Calculated properties

| Crystal | System | Functional | Remark | Mean energy of the lowest majority-spin Ta d level in the conduction band (above the valence band edge) [eV] | Bottom of the lowest majority-spin Ta d level in the conduction band (above the valence band edge) [eV] | Top of the lowest majority-spin Ta d level in the conduction band (above the valence band edge) [eV] | Fractional occupation of the lowest-energy majority-spin Ta d level in the CB [%] | Share on Ta of the lowest majority-spin Ta d level in the conduction band [%] |
|---|---|---|---|---|---|---|---|---|
| Ta-doped InGaZnO4 (R3m, 25% of Zn sites substituted, 3.1×10²¹ cm⁻³) | crystal with Ga and Zn in separate layers, periodic array of neutral dopants, at the undoped r2SCAN lattice, site symmetry m, no spin-orbit coupling | HSE06 on r2SCAN geometries | not checked against measurements; another form is close in energy, and other methods may prefer it; the valence band edge is ill-defined | 3.57 | 3.47 | 3.66 | 100 | 75 |
| C2/m β-Ga2O3 with 1.67% Ta substitution on the Ga sublattice (6.3×10²⁰ dopants/cm³) | periodic array of neutral dopants, site beside 6 O, at the undoped r2SCAN lattice, no spin-orbit coupling | LAK on r2SCAN geometries | not checked against measurements | 3.28 | 3.20 | 3.38 | 100 | 76 |
| β-Ga2O3 (space group C2/m) doped with 1.6×10²¹ cm⁻³ Ta (4.17% substitution on the Ga sublattice) | periodic array of neutral dopants, site beside 6 O, at the undoped r2SCAN lattice, no spin-orbit coupling | TASK on r2SCAN geometries | not checked against measurements; dopant states pin the Fermi level, so the carrier count is an estimate | 5.38 | 5.24 | 5.59 | 13 | 73 |